Relaxed structures from a DFT study of the gas-phase oxygen transfer Ir(CH2CHCH2)(CO)3 + N2O → IrO(CH2CHCH2)(CO)3 + N2

They can include metastable forms and fragments. Learned potentials proposed many of the starting structures.

A free molecule (6 C, 5 H, 1 Ir and 4 O atoms, singlet), relaxed in ωB97X-D3(BJ):
16
pbc="F F F"
Ir -0.551 -0.008 -1.361
C -0.655 0.002 0.769
H -1.087 0.992 0.98
H -1.361 -0.767 1.114
C 0.667 -0.16 1.441
H 1.063 -1.183 1.498
C 1.397 0.842 1.945
H 2.367 0.661 2.416
H 1.044 1.879 1.906
C -2.413 -0.565 -1.571
O -3.5 -0.847 -1.694
C 0.131 -1.803 -1.159
O 0.543 -2.869 -1.148
C 1.223 0.869 -1.427
O 2.199 1.429 -1.496
O -1.069 1.527 -2.213

An intermediate (6 C, 5 H, 1 Ir, 2 N and 4 O atoms, singlet), relaxed in ωB97X-D3(BJ):
18
pbc="F F F"
Ir 0.106 0.525 -1.053
C 0.358 -1.42 2.43
H 0.878 -0.585 2.913
H 0.575 -2.426 2.8
C -0.515 -1.213 1.436
H -1.015 -2.087 0.993
C -0.859 0.112 0.843
H -0.507 0.938 1.482
H -1.951 0.201 0.74
C -0.564 -1.097 -1.791
O -0.96 -2.062 -2.245
C -1.438 1.572 -1.623
O -2.34 2.19 -1.908
C 1.763 -0.303 -0.407
O 2.715 -0.756 -0.007
N 1.291 1.597 -2.456
N 1.538 2.516 -1.692
O 0.925 2.297 -0.456

An intermediate (6 C, 5 H, 1 Ir, 2 N and 4 O atoms, singlet), relaxed in ωB97X-D3(BJ):
18
pbc="F F F"
Ir 0.259 0.401 0.478
C -0.901 -1.723 0.269
H -1.959 -1.744 -0.003
H -0.629 -2.166 1.231
C 0.054 -1.479 -0.709
H -0.301 -1.224 -1.714
C 1.435 -1.185 -0.382
H 2.089 -0.921 -1.218
H 1.925 -1.796 0.384
C 1.028 0.065 2.149
O 1.524 -0.152 3.155
C -1.061 1.635 1.164
O -1.831 2.365 1.573
C 1.289 1.848 -0.59
O 2.207 2.597 -0.501
N -2.638 0.482 -1.945
N -2.884 1.544 -1.947
O 0.395 1.452 -1.393
